CuHfN₂ in P3m1, -1.5% uniaxial strain along [0001] by rSCAN => calculated band gap 0.0 eV
InGaScAlO₆ in R3 by DFT-PBE => calculated band gap 3.3 eV